Simulation summary

[B2GP-PLYP-D3(BJ)//ωB97X-D3(BJ)] the gas-phase dissociative ionization e⁻ + Sb(vinyl)Cl2 → SbCl2 + C2H3⁺ + 2 e⁻ (remark: not checked against measurements): thermochemical threshold energy at 0 K = 11.41 eV
[DD-PBE0] N_O defect in a-In-Ga-Zn-O with a cation ratio of In:Ga:Zn = 2:1:2, at an O site originally bonded to Ga at 1.90 Å, In at 2.04 Å, In at 2.11 Å (remark: a learned potential made the glass; not checked against measurements, and a related check on crystals missed; one site in one model): reaction energy of filling the O vacancy (negative if favourable) (from ½N2, charge 0 when empty and -1 when filled, Fermi level at the conduction band minimum) = 0.38 eV, reaction energy of filling the O vacancy (negative if favourable) (from ½N2, charge +2 when empty and -1 when filled, Fermi level at the conduction band minimum) = -0.05 eV
[RPBE//r²SCAN+rVV10] initially bare Cu(111), after adsorbing 4.6 I per nm², reaction 1/2 I2(g) → I(surface), 0.66 nm² cell (remark: r2SCAN+rVV10 missed its lab check): mean reaction energy (from zero up to this coverage) = -1.15 eV, mean reaction energy (from 1.5 per nm² up to this coverage) = -1.13 eV
[PBEsol] Ta2N (ditantalum nitride) (P-3m1, #164), H randomly substituted for N, 3.0 per 100 lattice sites, or 9% of the N sites: typical distance from H to the nearest H = 4.65 Å, typical distance from H to the nearest N = 3.04 Å, typical distance from H to the nearest Ta = 2.13 Å, typical distance from N to the nearest N = 3.05 Å, typical distance from N to the nearest Ta = 2.15 Å, typical distance from Ta to the nearest Ta = 2.95 Å